First-principles data

Crystal & Space group & Theory & Remark & Orientationally averaged effective hole mass (harmonic average) [m_e] \\
\hline
monoclinic Cs5F4Br & C2/m, no. 12 & PBEsol & doubtful & 2.689 \\